| crystal | space group | system | functional | remark | result | experiment |
|---|---|---|---|---|---|---|
| orthorhombic TiTaGe2Si2 | F222, #22 | -0.75% uniaxial strain along [100] | DFT-PBEsol | - | density of states within about 0.2 eV of the Fermi energy 0.285 states/eV per atom; strain energy 0.903 meV/atom; uniaxial stress (tension positive) -2.423 GPa | - |
| monoclinic NiSbTe4 | P2/m, #10 | -1.6% biaxial strain in the (010) plane | DFT (LDA) | - | density of states within about 0.2 eV of the Fermi energy 0.595 states/eV per atom; strain energy 4.372 meV/atom; mean in-plane stress σ∥ (positive = tensile) -1.737 GPa | - |
| rhombohedral TaO2 (tantalum dioxide) | R-3m, #166 | - | r²SCAN+rVV10 | - | density of states within about 0.2 eV of the Fermi energy 0.801 states/eV per atom; ⟨vF⟩ 2.815 10⁵ m/s | - |
| cubic TiRu2Al | Fm-3m, #225 | on the lattice of TiNi2Al | DFT-r2SCAN | - | density of states within about 0.2 eV of the Fermi energy 0.782 states/eV per atom; ⟨vF⟩ 3.739 10⁵ m/s; GH 134.8 GPa; Young's modulus (Voigt–Reuss–Hill average) 357.6 GPa; c11 524.8 GPa; c12 253.5 GPa | - |
| B2 CoFe | Pm-3m, #221 | - | DFT-PBE | - | density of states within about 0.2 eV of the Fermi energy 0.719 states/eV per atom; spin polarisation in the vicinity of the Fermi level -61.63 %; max. atomic spin moment ms 2.769 Bohr magnetons; structural energy difference relative to the R-3m form -127.9 meV/atom | ordered moment = 2.9 μB (for Fe, ordered alloy, neutron diffraction and magnetometer) |
| tetragonal ZnCuO2 | P4mm, #99 | - | rev-vdW-DF2 | doubtful | density of states within about 0.2 eV of the Fermi energy 0.232 states/eV per atom | - |
| hexagonal TiAs (titanium arsenide) | P63/mmc, #194 | -2% biaxial strain in the (0001) plane | DFT (LDA) | - | density of states within about 0.2 eV of the Fermi energy 0.443 states/eV per atom | - |
| Ti5Al2C3 MAX phase | - | +3% biaxial strain in the (0001) plane | DFT-PBEsol | - | density of states within about 0.2 eV of the Fermi energy 0.304 states/eV per atom | - |